Simulation summary

When dichlorobis(cyclopentadienyl)hafnium adsorbed on a full inhibitor layer of bis(dimethylamino)dimethylsilane (bound by SiMe2(NMe2)2 + H* → SiC4H12N* + C2H7N; 2.1 per nm²), less one molecule per cell, on amorphous SiO2 with 4.1 OH/nm² (1.45 nm² supercell, gas pressure 10 Pa) is calculated with transition-state theory on optB88-vdW//r2SCAN+rVV10 (remark: not checked against measurements; one patch of a glass that a learned potential made; the reference layer relaxed to a lower form; the slab has a lower form; with estimated vibrations), the log10 of the equilibrium fractional coverage by the intact molecule, ignoring reactions (250 °C) is -3.9.